Calculations on neutral v_Ir in La8Ir3RhAu3 (space group R-3m, rhombohedral) (30-site supercell, all Δμ = 0 relative to the elemental phases) with DFT (r2SCAN) yield a formation energy of 1.87 eV.
With DFT (r2SCAN), we obtain for neutral Al_Ru in RuCoAl (space group F-43m, cubic) (24-site supercell, all Δμ = 0 relative to the elemental phases) (remark: doubtful: it includes the strain energy of another functional's geometry) a formation energy of 0.82 eV.
With DFT (r2SCAN), we obtain for a neutral Ti-on-Al antisite in TiIrCuAl (space group F-43m) (32-atom cell, from the pure elements) a formation energy of 0.54 eV.
With vdW-DF-C09, we obtain for neutral Ge_Ni in LaNiRuGe2 (space group I-4m2, tetragonal) (25-site supercell, all Δμ = 0 relative to the elemental phases) (remark: doubtful: it includes the strain energy of another functional's geometry) a formation energy of 1.27 eV.
With DFT (PBEsol), we obtain for neutral O_i in In5P4As (space group C2/m, monoclinic) (30-site supercell, all Δμ = 0 relative to the elemental phases) a formation energy of -2.04 eV.
Calculations on neutral Pd_Br in Rb2PdBr4Cl2 (space group I4/mmm, tetragonal) (36-site supercell, all Δμ = 0 relative to the elemental phases) with hybrid DFT (HSE06) (remark: doubtful: it includes the strain energy of another functional's geometry) yield a formation energy of 0.32 eV.
Calculations on neutral v_S (site 2 of 4) in Zn7S4Te3 (space group R3m, rhombohedral) (42-site supercell, all Δμ = 0 relative to the elemental phases) with MACE-MPA-0 (machine-learned potential) yield a formation energy of 3.65 eV.
With DFT (r2SCAN), we obtain for neutral v_Ni (site 4 of 4) in MnFePt2Ni4 (space group Pmm2, orthorhombic) (32-site supercell, all Δμ = 0 relative to the elemental phases) a formation energy of 1.95 eV.
Calculations on neutral v_Cu (site 2 of 2) in La4Cu3S4O4 (space group Fmm2, orthorhombic) (30-site supercell, all Δμ = 0 relative to the elemental phases) with DFT (r2SCAN) yield a formation energy of 1.09 eV.
With DFT (r2SCAN), we obtain for neutral Rh_Ni in YRhNiB2C (space group I-4m2, tetragonal) (30-site supercell, all Δμ = 0 relative to the elemental phases) a formation energy of -0.01 eV.
With r2SCAN+D3(BJ), we obtain for neutral Na_i in RbNaIrF6 (space group P312, trigonal) (27-site supercell, all Δμ = 0 relative to the elemental phases) a formation energy of -3.19 eV.
With PET-OMat-S (machine-learned potential), we obtain for neutral Se_Ag in AgSn2TeSe3 (space group R-3m, rhombohedral) (28-site supercell, all Δμ = 0 relative to the elemental phases) a formation energy of 0.74 eV.
Calculations on a neutral P vacancy in Rb2NaP (space group P63/mmc) (32-atom cell, from the pure elements) with PET-OMat-S (machine-learned potential) yield a formation energy of 1.89 eV.
With DFT (PBEsol), we obtain for a neutral Cu-on-Tl antisite in CuTl2PbN6O12 (space group Fmmm) (44-atom cell, from the pure elements) a formation energy of 1.83 eV.
Calculations on neutral Ni_i in Ca2CoNi3As4 (space group P-4m2, tetragonal) (30-site supercell, all Δμ = 0 relative to the elemental phases) with DFT (r2SCAN) (remark: doubtful: it includes the strain energy of another functional's geometry) yield a formation energy of 1.76 eV.
Calculations on neutral Zr_i in ZrWO4 (space group I4_1/amd, tetragonal) (24-site supercell, all Δμ = 0 relative to the elemental phases) with r2SCAN-L (remark: doubtful: it includes the strain energy of another functional's geometry) yield a formation energy of 0.69 eV.
With PET-OMat-S (machine-learned potential), we obtain for a neutral Nb vacancy (site 2 of 4) in TaNb7N5 (space group Amm2) (26-atom cell, from the pure elements) a formation energy of 1.55 eV.
With hybrid DFT (HSE06), we obtain for a neutral Al interstitial in Sc3ZnAl3Ge2 (space group P31m) (27-atom cell, from the pure elements) (remark: doubtful: it includes the strain energy of another functional's geometry) a formation energy of 3.96 eV.
Calculations on a neutral Ti-on-Ta antisite (3-fold site) in Ti3Ta3C4Si2 (space group P-3m1) (48-atom cell, from the pure elements) with DFT (PBEsol) yield a formation energy of -0.69 eV.
With DFT (r2SCAN), we obtain for a neutral In vacancy (site 1 of 6) in In6AlP5Sb2 (space group P1) (28-atom cell, from the pure elements) a formation energy of 3.00 eV.
Calculations on neutral v_Ge (site 1 of 2) in SnSiGe2 (space group Pmc2_1, orthorhombic) (32-site supercell, all Δμ = 0 relative to the elemental phases) with DFT (r2SCAN) (remark: doubtful) yield a formation energy of 2.22 eV.
Calculations on a neutral Hf-on-Pt antisite (site 1 of 3) in Ca2HfPt4Ga3 (space group P-4m2) (30-atom cell, from the pure elements) with DFT (r2SCAN) yield a formation energy of 1.82 eV.
Calculations on neutral P_Ga (site 1 of 4) in Ga6PAs5 (space group R3, rhombohedral) (24-site supercell, all Δμ = 0 relative to the elemental phases) with r2SCAN+SOC (remark: doubtful: it includes the strain energy of another functional's geometry) yield a formation energy of 2.82 eV.
Calculations on neutral He_i in Cd4Al6O12S (space group I-43m, cubic) (46-site supercell, all Δμ = 0 relative to the elemental phases) with AM05 (remark: doubtful: it includes the strain energy of another functional's geometry) yield a formation energy of 0.45 eV.
With hybrid DFT (HSE06), we obtain for neutral C_i in Ti8AlC4 (space group C2/m, monoclinic) (26-site supercell, all Δμ = 0 relative to the elemental phases) (remark: doubtful: it includes the strain energy of another functional's geometry) a formation energy of -0.83 eV.
With DFT (r2SCAN), we obtain for neutral Nb_i in Ag3NbSe2Te2 (space group Cmm2, orthorhombic) (32-site supercell, all Δμ = 0 relative to the elemental phases) a formation energy of 1.13 eV.
Calculations on neutral v_Te in Pt2S2SeTe (space group P2/m, monoclinic) (24-site supercell, all Δμ = 0 relative to the elemental phases) with r2SCAN-L (remark: doubtful: it includes the strain energy of another functional's geometry) yield a formation energy of 0.90 eV.
Calculations on neutral v_Sn (3-fold site) in KNaSn2Cl6 (space group R3, rhombohedral) (30-site supercell, all Δμ = 0 relative to the elemental phases) with DFT (r2SCAN) yield a formation energy of 1.27 eV.
With DFT (r2SCAN), we obtain for neutral Se_S (site 2 of 2) in Pb4S3Se (space group Cmmm, orthorhombic) (32-site supercell, all Δμ = 0 relative to the elemental phases) a formation energy of 0.02 eV.
With PET-OMAD-S (machine-learned potential), we obtain for neutral v_As (site 3 of 3) in Ca2Cu3NiAs4 (space group P-4m2, tetragonal) (30-site supercell, all Δμ = 0 relative to the elemental phases) a formation energy of 2.92 eV.
With r2SCAN+D3(BJ)-ATM, we obtain for a neutral Zr-on-Pd antisite (site 2 of 5) in ZrPd14In (space group P4/mmm) (32-atom cell, from the pure elements) a formation energy of -3.18 eV.
Calculations on neutral v_As in HfNi2As2 (space group P-3m1, trigonal) (30-site supercell, all Δμ = 0 relative to the elemental phases) with DFT (PBEsol) yield a formation energy of 3.02 eV.